r2SCAN predicts that SrIr3Zn2 (P6/mmm) has a sizes of spin moments (with spin-orbit coupling, Ir) of 0.00 μB and a net spin moment (with spin-orbit coupling) of 0.00 μB per formula unit.